Simulation summary

| Formula | Symmetry | Theory | Result |
|---|---|---|---|
| YRh2PtB | P4/mmm, no. 123 | r2SCAN | u_rms of B along c at 298 K 0.072 Å; u_rms,⊥c(B, 298 K) 0.081 Å |
| Ag2MgSnS4 | I-4, no. 82 | r2SCAN | u_rms of Ag along c at 298 K 0.191 Å; u_rms,⊥c(Ag, 298 K) 0.183 Å; u_rms of Mg along c at 298 K 0.126 Å; u_rms,⊥c(Mg, 298 K) 0.132 Å; u_rms of Sn along c at 298 K 0.111 Å; u_rms,⊥c(Sn, 298 K) 0.112 Å |
| GdYV2O8 | I-4m2, no. 119 | r2SCAN | u_rms of Gd along c at 298 K 0.064 Å; u_rms,⊥c(Gd, 298 K) 0.071 Å; u_rms of Y along c at 298 K 0.066 Å; u_rms,⊥c(Y, 298 K) 0.073 Å; u_rms of V along c at 298 K 0.060 Å; u_rms,⊥c(V, 298 K) 0.071 Å |
| Tm6UO12 | R-3, no. 148 | r2SCAN | u_rms of Tm along c at 298 K 0.063 Å; u_rms,⊥c(Tm, 298 K) 0.066 Å; u_rms of U along c at 298 K 0.054 Å; u_rms,⊥c(U, 298 K) 0.052 Å; u_rms of O along c at 298 K 0.077 Å; u_rms,⊥c(O, 298 K) 0.083 Å |
| K2CaSi2O5(CO3) | P6322 | r2SCAN | u_rms of C along c at 298 K 0.101 Å; u_rms,⊥c(C, 298 K) 0.078 Å; u_rms of O along c at 298 K 0.131 Å; u_rms,⊥c(O, 298 K) 0.106 Å |
| Gd3RuO7 | Cmc21, no. 36 | r2SCAN | rms displacement of Gd along the a axis at 298 K 0.069 Å; r.m.s. amplitude of vibration of gadolinium parallel to the b axis at 298 K 0.088 Å; u_rms of Gd along c at 298 K 0.067 Å; rms displacement of Ru along the a axis at 298 K 0.053 Å; r.m.s. amplitude of vibration of ruthenium parallel to the b axis at 298 K 0.071 Å; u_rms of Ru along c at 298 K 0.051 Å |
| Na3CoO2 | P42/mnm | r2SCAN | u_rms of Na along c at 298 K 0.154 Å; u_rms,⊥c(Na, 298 K) 0.145 Å; u_rms of Co along c at 298 K 0.104 Å; u_rms,⊥c(Co, 298 K) 0.106 Å; u_rms of O along c at 298 K 0.117 Å; u_rms,⊥c(O, 298 K) 0.115 Å |
| Sr2Bi2O5 | Pnma, no. 62 | r2SCAN | rms displacement of O along the a axis at 298 K 0.118 Å; r.m.s. amplitude of vibration of oxygen parallel to the b axis at 298 K 0.112 Å; u_rms of O along c at 298 K 0.110 Å |